Computed values

OH-terminated α-cristobalite SiO<sub>2</sub>(101) bearing 4.9 single Si–OH groups per square nanometer, surface O atom (bonded to Si, and to Ta of the adsorbate; 0.1 Å above the adsorbate-free surface's top heavy atom) beside the adsorbed product of the step O-Ta(NMe2)4* + H → O-Ta(NMe2)3(NMeCH2)* + H2 (earlier: Ta(NMe2)5 binds at O-H and loses NMe2 as HNMe2), surface concentration Γ = 0.61 nm⁻² by HSE06 ΔSCF on r²SCAN+rVV10 geometries (remark: its lab check passed, but had no case like this; the product may have lower forms) -> O 1s core ionization energy (relative to the vacuum level of the surface with no adsorbate, calibrated using one experimental peak) 535.98 eV, ΔE<sub>B</sub>(O 1s) relative to the substrate line -1.97 eV
clean (001) face of HfO<sub>2</sub> in the monoclinic phase, O atom (bonded to O and 2 Hf of the surface) of adsorbed atomic O, surface concentration Γ = 0.95 nm⁻² by HSE06 ΔSCF on r²SCAN+rVV10 geometries (remark: its lab check passed, but had no case like this; the surface is metastable, as it has a lower form; less sure, as electrons probably drifted into a level that the hole pulls down) -> O 1s core ionization energy (relative to the vacuum level of the surface with no adsorbate, calibrated using one experimental peak) 537.92 eV, ΔE<sub>B</sub>(O 1s) relative to the substrate line 1.87 eV